Formula & Space group & Case & Theory & Total (electronic + ionic) dielectric constant \\
\hline
CsRb2At3 & P-3m1 & +1% biaxial strain in the (0001) plane & DFT-r2SCAN & 5.2 \\